[r2SCAN] SnBiP2 (space group R-3m, no. 166): density of states at the Fermi level with spin-orbit coupling = 0.52 per eV per atom
[r2SCAN] HfV6Sn6 (space group P6/mmm, no. 191): density of states at the Fermi level with spin-orbit coupling = 0.40 per eV per atom
[r2SCAN] ScHfRu (space group Amm2): density of states at the Fermi level with spin-orbit coupling = 0.62 per eV per atom, cohesion energy calculated with SO coupling = 5.87 eV per atom
[r2SCAN+rVV10] InSb3 (space group P4/nmm): density of states at the Fermi level with spin-orbit coupling = 0.23 per eV per atom
[r2SCAN+rVV10] La2YSb3 (space group C2/m, no. 12): density of states at the Fermi level with spin-orbit coupling = 0.11 per eV per atom
[r2SCAN] Hf3Co2Au3 (space group P-62m): density of states at the Fermi level with spin-orbit coupling = 0.50 per eV per atom
[r2SCAN] Ni3PtGa2 (space group Cmmm, no. 65): density of states at the Fermi level with spin-orbit coupling = 0.46 per eV per atom
[r2SCAN] La2AgSn (space group P21/m, no. 11): density of states at the Fermi level with spin-orbit coupling = 0.49 per eV per atom
[r2SCAN] TaNi4Pt (space group F-43m, no. 216): density of states at the Fermi level with spin-orbit coupling = 0.59 per eV per atom, cohesion energy calculated with SO coupling = 5.54 eV per atom
[r2SCAN] Mg2PtZn6 (space group C2/m): density of states at the Fermi level with spin-orbit coupling = 0.26 per eV per atom, cohesion energy calculated with SO coupling = 2.19 eV per atom
[r2SCAN] HfCo4B4 (space group P42/n, no. 86): density of states at the Fermi level with spin-orbit coupling = 0.20 per eV per atom, cohesion energy calculated with SO coupling = 5.91 eV per atom
[r2SCAN] Sc3Te (space group Pnma, no. 62): density of states at the Fermi level with spin-orbit coupling = 0.39 per eV per atom
[r2SCAN] HfIn2 (space group Cmcm, no. 63): density of states at the Fermi level with spin-orbit coupling = 0.58 per eV per atom
[r2SCAN] neptunium(III) sulfide (space group Pnma, no. 62): density of states at the Fermi level with spin-orbit coupling = 0.19 per eV per atom
[r2SCAN] CeAu4Si2 (space group Cmmm): density of states at the Fermi level with spin-orbit coupling = 0.39 per eV per atom
[r2SCAN] MnTa3S8 (space group P63mc): density of states at the Fermi level with spin-orbit coupling = 0.29 per eV per atom, cohesion energy calculated with SO coupling = 5.17 eV per atom
[r2SCAN] CoSn (space group P63/mmc, no. 194): density of states at the Fermi level with spin-orbit coupling = 0.51 per eV per atom
[r2SCAN] Ti4SnC2Bi (space group P-6m2, no. 187): density of states at the Fermi level with spin-orbit coupling = 0.59 per eV per atom
[r2SCAN] Y5Co2Ir (space group I4/mcm, no. 140): density of states at the Fermi level with spin-orbit coupling = 0.72 per eV per atom, cohesion energy calculated with SO coupling = 4.81 eV per atom
[r2SCAN] BaMgSn3 (space group I4mm, no. 107): density of states at the Fermi level with spin-orbit coupling = 0.37 per eV per atom
[r2SCAN] Sn8Bi (space group I4/mmm): density of states at the Fermi level with spin-orbit coupling = 0.52 per eV per atom
[r2SCAN] Sc4Ir2Cu (space group R-3m, no. 166): density of states at the Fermi level with spin-orbit coupling = 0.60 per eV per atom, cohesion energy calculated with SO coupling = 5.45 eV per atom
[r2SCAN] Ir3Pd (space group I4/mmm, no. 139): density of states at the Fermi level with spin-orbit coupling = 1.14 per eV per atom
[r2SCAN] Sr2Zn4Ga3Sn (space group P-4m2): density of states at the Fermi level with spin-orbit coupling = 0.33 per eV per atom